Hg2Zn3S5 (space group R3m) by HSE06 => formation energy from the elements -0.62 eV/atom
Ca2AgCuAs2 (space group No. 187) by AM05 (remark: doubtful: it includes the strain energy of another functional's geometry) => formation energy from the elements -0.74 eV/atom
Cd2Zn3Te5 (space group No. 119) by HSE06 => theoretical electronic band gap 1.84 eV [expt.: Cd0.4Zn0.6Te (alloy, zinc blende, F-43m): optical gap = 1.7 eV (film, direct; thermally evaporated, annealed at 400 C in Ar, UV-VIS-NIR spectroscopy)]
Mn2Pd3 (space group I4/mmm), spins up-up-down by MS-B86bl => theoretical electronic band gap 0.00 eV